Calculated properties

We ran PBE0-D3(BJ)//ωB97X-D3(BJ) on the gas-phase abstraction Cu(hfac)(cod) + H → Cu(cyclo[CH2CH2CHCHCH2CHCHCH])(hfac) + H2 (cod: 1,5-cyclooctadiene, hfac: hexafluoroacetylacetonate) (remark: the same calculation in ωB97M-V missed its lab check on transition metals' reaction enthalpies) and found that its ΔH_r(T = 298 K) is -70.8 kJ/mol.
We ran HSE06 on iron substituting for indium together with added hydrogen near the amorphous HfO₂/amorphous In₂O₃ interface (3.0 Å deep in a-In₂O₃, measured from interface 1) (remark: one site in one model; this method missed its lab check) and found that its 57Fe isotropic hyperfine interaction at the main spin-bearing atom, charge state +3 is -23.2 MHz.
When the aqueous conversion of [Hf(C2H3NO2)(OH)4]²⁻ (octahedral, singlet, ligand bound by 1 O on N and 1 carbonyl O) to [Hf(C2H4NO2)(OH)5]²⁻ (octahedral, singlet, ligand bound by 1 O on N, protonated at amide N) (balanced by liquid water; ligand, in any protonation state: acetohydroxamate) is calculated with ωB97M-V/SMD//B3LYP-D4 with 12 explicit outer waters and a learned potential's vibrations (remark: not checked against measurements; unsure by about 10 kJ/mol), the ΔG°(25 °C) is 8.0 kJ/mol.
When a Li-for-Ta substitution (LiTa) in trigonal CTa₂ (P3̄m1) (element-rich limits at μ_i = μ_i(pure element) or where a vacancy formation energy reaches zero, other compounds neglected) is calculated with r2SCAN (remark: not checked against measurements), the solution energy of Li under Ta-rich conditions, relative to bulk Li is 2.92 eV and the solution energy of Li under C-rich conditions, relative to bulk Li is 1.83 eV.
When the A step, running along a close-packed direction and exposing a square microfacet, on Ti-terminated (111) terraces of cubic NTi (Fm3̄m) (monolayer-high step from the (335) vicinal, 9.5 Å wide terraces, unreconstructed, second-lowest-energy termination (PBEsol, μ midway between pure-element limits), nitrogen-rich by 0.33 atoms per period vs crystal and terraces, least-coordinated Ti has 3 neighbours) is calculated with PBEsol, the reduction in step energy per period due to relaxation is 242 meV, the total coordination deficit per step period relative to the terraces (r_cut = 2.53 Å) is 0.00, the translational period parallel to the ledge is 2.98 Å and the height of the surface step is 2.43 Å.
When wurtzite Zn0.67Mg0.33O with Si on 2.08% of the cation sites and compensating vacancies on 2.08% of the cation sites (stress-free, one quasi-random Zn30Mg16SiO48 cell, single domain) is calculated with LDA (remark: the same calculation in r2SCAN+rVV10 missed its lab check), the d33 is 16.2 pm/V, the d31 is -7.7 pm/V, the d15 is -12.4 pm/V and the effective piezoelectric coefficient d33,f of a clamped film along c is 7.76 pm/V.
We ran HSE06 on r2SCAN geometries on an O atom (bonded to 4 In; 2.50 Å from the defect) at interstitial H (charge -1; as H on metal; nearest metals In at 1.8 Å, In at 2.0 Å, In at 3.1 Å, In at 3.2 Å and In at 3.2 Å) in amorphous In2O3 (remark: such values missed their lab check; a learned potential made the glass; usually not the lowest form at this charge) and found that its NQCC C_Q for ¹⁷O is 2.02 MHz.
When an In atom (with a share of the trapped electrons; neighbours O at 2.13, 2.16, 2.16 and 2.17 Å; nearest metal In at 3.06 Å; 2.77 Å from the defect) at interstitial H (charge -1; as a hydroxyl; nearest metals Ga at 2.4 Å, In at 2.8 Å, Ga at 2.9 Å, Ga at 3.1 Å and Ga at 3.4 Å) in In-Ga-O in the amorphous phase (In:Ga at. ratio 1:2) is calculated with r2SCAN ΔSCF (remark: not checked against measurements; a learned potential made the glass; metals trap two of the electrons, and in HSE06 such forms are almost never as stable as charge +1; without the cell's charged background, about 0.2 eV higher per unit of positive charge), the In 3d core-level binding energy shift relative to the In average in the defect-free film is -0.05 eV.
We ran rev-vdW-DF2 + harmonic transition-state theory on inward diffusion of H at the stepped Rh(211) surface (the most weakly bound atom of an adsorbed layer of 9.9 H atoms/nm² (7 per cell), with the others left on the surface, from its most stable site on the surface to that up to 2.15 Å deep, no tunneling) (remark: not checked against measurements; the saddle leads to a state with another adatom moved) and found that its decadic logarithm of the 200 °C rate coefficient in s⁻¹ is 4.0, its decadic logarithm of the 300 °C rate coefficient in s⁻¹ is 5.6 and its decadic logarithm of the 400 °C rate coefficient in s⁻¹ is 6.7.
We ran HSE06 on r2SCAN geometries on an O atom (bonded to 1 In and 3 Zn; 2.94 Å from the defect) at an O vacancy with one H 3.7 Å away (charge -1; as H on metal; the missing O was bonded to 2 In and 2 Zn; the metals nearest to the vacant site are Zn at 1.8 Å, In at 2.0 Å, Zn at 2.3 Å, In at 2.7 Å and In at 3.4 Å) in amorphous In-Ga-Zn-O (In:Ga:Zn = 5:1:6) (remark: such values missed their lab check; a learned potential made the glass; it may ionize in a larger cell; metals trap two of the electrons, and in HSE06 such forms are almost never as stable as charge +1) and found that its NQCC C_Q for ¹⁷O is -2.09 MHz.
When germanium at the coincidence-lattice interface of molybdenum (110) with the titanium-terminated (111) face of TiN (one impurity atom per 0.98 nm², near-coincidence match of 14:13 surface cells, in-plane rotation 0.8°, misfit accommodated by straining TiN 0.2% and -2.7%) is calculated with PBEsol (remark: the same calculation in r2SCAN missed its lab check; an idealized interface, with no sites tried inside the TiN), the Rice-Wang embrittlement energy per solute atom, signed negative for embrittlers and positive for cohesion enhancers, solute ending up on the TiN fracture surface is -0.22 eV.
We ran r2SCAN on In₂O₃ (Ia-3) doped with cerium to 9.5×10²⁰ cm⁻³ (3.12% of the indium sites) (periodic supercell, dopant charge state q = 0, site next to 6 O, undoped r2SCAN cell parameters, site point group 2, SOC not included) (remark: not checked against measurements; another form is close in energy, and other methods may prefer it; dopant states pin the Fermi level, so the carrier count is an estimate) and found that its impurity scattering potential for electrons (rms matrix element times cell volume) at q = 0.62 Å⁻¹ and 1.21 eV from the conduction band edge is 51 eV Å³.